formula  symmetry  system  theory  work function φ [eV]
tetragonal ordered Ba0.5Ca0.5 (100) surface  P4/nmm, tetragonal  slab thickness = 9.3 Å  DFT (r2SCAN)  2.49
monoclinic PdCu4 (010) surface  C2/m, monoclinic  slab thickness = 7.3 Å  hybrid DFT (HSE06)  4.42
monoclinic Ni3Ge4 (001) surface  C2/m, monoclinic  slab thickness = 9.3 Å  hybrid DFT (HSE06)  4.49
rhombohedral KRhSe2 (11-20) surface  R-3m, rhombohedral  slab thickness = 5.8 Å  DFT (PBEsol)  3.55